Within DFT (PBEsol), C diffusion along the coincidence interface of Ir(111) with Ta-terminated WC-type TaN(0001) (commensurate 16:13 interface supercell, rotated 13.9°, TaN strained 2.7%/2.7%) (remark: the same calculation in r2SCAN missed its lab check; an idealized interface) is found to have an interstitial C migration energy along [-101] of 2.69 eV and an interstitial C migration energy along [1-21] of 2.69 eV.